DFT results

Experiment gives O2Si (quartz, P3121) a surface energy of 1 J/m² (single crystal, (10-10) face). At the WC level, an O<sub>2</sub>Si(10-10) slab (R32, rhombohedral) (4.6 Å thick film) (remark: doubtful: it includes the strain energy of another functional's geometry) shows a surface energy γ of 1.10 J m⁻².
At the PBEsol level, In4GaAlN6(010) (Cm, no. 8) (5.1 Å film) shows a surface energy γ of 1.66 J m⁻².
According to r²SCAN, the (100) surface of RuAsP (Pmn21) (7.3 Å film) (remark: doubtful: it includes the strain energy of another functional's geometry) has a surface energy γ of 1.72 J m⁻².
According to PBEsol+D3(BJ), a rutile GeO<sub>2</sub>(101) slab (9.7 Å thick film) (remark: doubtful: it includes the strain energy of another functional's geometry) has a surface energy γ of 2.10 J m⁻².
At the MACE-MPA-0 (machine-learned potential) level, a TaW(010) slab (Imma, orthorhombic) (9.1 Å thick film) shows a surface energy γ of 2.90 J m⁻².
At the PBE level, the (100) surface of CuZnAl4 (I422) (9.3 Å film) shows a surface energy γ of 0.99 J m⁻².
According to PET-OMAD-S (machine-learned potential), a B33 HfNi(010) slab (Cmcm, orthorhombic) (14.6 Å thick film) has a surface energy γ of 1.62 J m⁻².
According to revPBE, a Cu<sub>4</sub>Pt(10-11) slab (R-3m, rhombohedral) (6.8 Å thick film) (remark: doubtful: it includes the strain energy of another functional's geometry) has a surface energy γ of 1.71 J m⁻².
At the r²SCAN level, a B2 AlNi(110) slab (12.3 Å thick film) (remark: doubtful: it includes the strain energy of another functional's geometry) shows a surface energy γ of 1.84 J m⁻².
At the PBEsol level, the (11-20) surface of KInS2 (R-3m) (3.9 Å film) shows a surface energy γ of 0.20 J m⁻².
At the RPBE+D3 level, a GaSb(100) slab (I-4m2, tetragonal) (8.3 Å thick film) (remark: doubtful: it includes the strain energy of another functional's geometry) shows a surface energy γ of 0.62 J m⁻².
At the LDA level, a GeN<sub>4</sub>SiSn(010) slab (P2<sub>1</sub>/m, monoclinic) (4.7 Å thick film) shows a surface energy γ of 2.30 J m⁻².